First-principles data

Q: What does DFT (PBEsol) give for PbAl (R-3m)?
A: The density of states within about 0.2 eV of the Fermi level is 0.459 states/eV per atom and the mean Fermi velocity is 12.80 10⁵ m/s.

Q: What does PBE+D3 give for CdHgPF (P-6m2)?
A: The density of states within about 0.2 eV of the Fermi level is 0.144 states/eV per atom.

Q: What does DFT (PBEsol) give for BaSi (Cmcm)?
A: The density of states within about 0.2 eV of the Fermi level is 0.364 states/eV per atom.

Q: What does DFT (PBE) give for HfTiN (Cmmm) (+2.4% strain applied along the [001] axis)?
A: The density of states within about 0.2 eV of the Fermi level is 0.483 states/eV per atom, the energy relative to the unstrained cell is 8.753 meV/atom and the uniaxial stress, positive in tension is 7.971 GPa.

Task: estimate the DFT-LDA result for B2 ScAl ((001) biaxial strain, ε = +1.2%).
Answer: density of states within about 0.2 eV of the Fermi level 0.401 states/eV per atom, mean Fermi velocity 4.319 10⁵ m/s, energy relative to the unstrained cell 1.027 meV/atom and mean in-plane stress, positive in tension 0.807 GPa

Q: What does DFT (PBE) give for gamma''-NbNi3 (I4/mmm)?
A: The density of states within about 0.2 eV of the Fermi level is 0.437 states/eV per atom, the mean Fermi velocity is 3.886 10⁵ m/s, the Drude plasma energy (mean over directions) is 4.073 eV, the Drude plasma energy (in the basal plane) is 4.426 eV, the Drude plasma energy (along c) is 3.256 eV and the resistivity times mean free path, ρλ (mean over directions) is 13.65 10⁻¹⁶ Ω m².

Q: What does r2SCAN+rVV10 give for InAlPSb (R3m) (using the InAlAsSb cell parameters)?
A: The density of states within about 0.2 eV of the Fermi level is 0.445 states/eV per atom.

Q: What does DFT-LDA give for HfTa2NbC4 (R3m) (using the HfTa2VC4 cell parameters)?
A: The density of states within about 0.2 eV of the Fermi level is 0.276 states/eV per atom.

Task: estimate the DFT (PBE) result for HfCrNbN3 (I4mm) (using the HfTiNbN3 cell parameters).
Answer: density of states within about 0.2 eV of the Fermi level 0.399 states/eV per atom, spin polarisation near the Fermi level 10.60 %, largest spin moment on one atom 2.441 μB, Drude plasma energy (mean over directions) 6.069 eV, Drude plasma energy (in the basal plane) 7.299 eV and resistivity times mean free path, ρλ (mean over directions) 9.431 10⁻¹⁶ Ω m²

Q: What does revTPSS give for Ge4C (I-4m2)?
A: The density of states within about 0.2 eV of the Fermi level is 0.093 states/eV per atom.

Q: What does DFT-LDA give for gadolinium hexaboride (Pm-3m) (P = 2.5 GPa) (remark: doubtful)?
A: The density of states within about 0.2 eV of the Fermi level is 0.288 states/eV per atom and the spin polarisation near the Fermi level is -71.09 %.

Task: estimate the r2SCAN meta-GGA result for Bi2RuFeO6 (R3) (sheared by +6.75% between the [1-100] and [0001] axes).
Answer: density of states within about 0.2 eV of the Fermi level 0.578 states/eV per atom, spin polarisation near the Fermi level 6.73 % and largest spin moment on one atom 3.906 μB

Q: What does DFT (PBE) give for TaNb2P3 (Cm)?
A: The density of states within about 0.2 eV of the Fermi level is 0.226 states/eV per atom.

Q: What does RPBE give for copper indium oxide (P3m1)?
A: The density of states within about 0.2 eV of the Fermi level is 0.430 states/eV per atom and the mean Fermi velocity is 1.924 10⁵ m/s.

Task: estimate the optB88-vdW result for Pt2PdNiGe4 (Pm) (P = 3 GPa).
Answer: density of states within about 0.2 eV of the Fermi level 0.304 states/eV per atom

Q: What does DFT (PBEsol) give for In2GaNAs2 (Imm2)?
A: The density of states within about 0.2 eV of the Fermi level is 0.111 states/eV per atom.

Q: What does DFT (PBEsol) give for WSiO4 (P4/mmm) (P = 5 GPa)?
A: The density of states within about 0.2 eV of the Fermi level is 0.503 states/eV per atom.

Task: estimate the DFT-LDA result for a free-standing 2D crystal of tantalum diselenide.
Answer: density of states within about 0.2 eV of the Fermi level 0.612 states/eV per atom

Task: estimate the PW91+SOC result for FeRu (P4/mmm) (-0.5% strain applied along the [100] axis) (remark: doubtful).
Answer: density of states within about 0.2 eV of the Fermi level 1.341 states/eV per atom and mean Fermi velocity 4.426 10⁵ m/s

Q: What does DFT (PBEsol) give for CsCl-type CdLa (Pm-3m)?
A: The density of states within about 0.2 eV of the Fermi level is 1.303 states/eV per atom, the mean Fermi velocity is 3.331 10⁵ m/s, the shear modulus (Hill average) is 18.16 GPa, the Young's modulus (Hill average) is 48.59 GPa, the elastic constant C11 is 58.05 GPa and the elastic constant C12 is 45.75 GPa.

Q: What does LAK give for Zr3CN (R3c) (+3.6% biaxial strain in the (0001) plane)?
A: The density of states within about 0.2 eV of the Fermi level is 0.777 states/eV per atom, the energy relative to the unstrained cell is 44.65 meV/atom and the mean in-plane stress, positive in tension is 12.52 GPa.

Task: estimate the DFT-LDA result for rock-salt ZrS (Fm-3m) (remark: doubtful).
Answer: density of states within about 0.2 eV of the Fermi level 0.676 states/eV per atom

Q: What does rSCAN give for Fe3Co2Pd (Cmmm)?
A: The density of states within about 0.2 eV of the Fermi level is 0.764 states/eV per atom, the spin polarisation near the Fermi level is -63.74 % and the largest spin moment on one atom is 3.145 μB.

Task: estimate the rSCAN result for PbTi2SnSe6 (P4/mmm) (remark: doubtful).
Answer: density of states within about 0.2 eV of the Fermi level 0.342 states/eV per atom

Q: What does DFT (PBEsol) give for FePd (R-3m)?
A: The density of states within about 0.2 eV of the Fermi level is 0.935 states/eV per atom, the mean Fermi velocity is 3.674 10⁵ m/s, the spin polarisation near the Fermi level is -68.84 % and the largest spin moment on one atom is 2.995 μB.
Experimentally, FePd (CuAuI type, P4/mmm) has an ordered moment of 2.85 μB (for Fe).

Q: What does rev-vdW-DF2 give for SnReSe2Te2 (Pm)?
A: The density of states within about 0.2 eV of the Fermi level is 0.462 states/eV per atom.

Task: estimate the DFT (PBEsol) result for Pt4AgLiIn2 (P4/mmm) (using the Pt4AgCuIn2 cell parameters).
Answer: density of states within about 0.2 eV of the Fermi level 0.263 states/eV per atom

Q: What does DFT (PBEsol) give for Li2BC2 (I4/mmm) (using the Ga2BC2 cell parameters)?
A: The density of states within about 0.2 eV of the Fermi level is 0.559 states/eV per atom.

Task: estimate the DFT (PBEsol) result for a free-standing 2D crystal of Mn2S2Se (using the Ti2S2Se cell parameters).
Answer: density of states within about 0.2 eV of the Fermi level 0.515 states/eV per atom and largest spin moment on one atom 3.646 μB

Q: What does DFT (PBE) give for IrCoNi2Si4 (Pm) (+2.4% biaxial strain in the (001) plane)?
A: The density of states within about 0.2 eV of the Fermi level is 0.353 states/eV per atom.

Task: estimate the r2SCAN meta-GGA result for TiMoN (I-4m2) (+2% strain applied along the [001] axis).
Answer: density of states within about 0.2 eV of the Fermi level 0.555 states/eV per atom

Q: What does r2SCAN+rVV10 give for L12 SnPt3 (Pm-3m)?
A: The density of states within about 0.2 eV of the Fermi level is 0.278 states/eV per atom and the mean Fermi velocity is 3.259 10⁵ m/s.